Calculated properties

We ran PBEsol on rescaled r2SCAN geometries on cleavage along the (100) plane of cubic TaN (space group Fm-3m) (both surfaces Ta–N terminated, initial interplanar distance 2.20 Å at the cleavage plane) (remark: not checked against measurements; may be of another magnetic state; in r2SCAN the structure is unstable, or nearly so, even before it's strained; the slab has begun to turn into another phase) and found that its rigid decohesion energy (sum over both surfaces, no relaxation) is 3.90 J/m2.